formula; symmetry; theory; formation energy from the elements [eV per atom]; experiment
CuInTe2; I-42d; r²SCAN, corrected for spin-orbit coupling; -0.36; formation enthalpy = -107.1 kJ/mol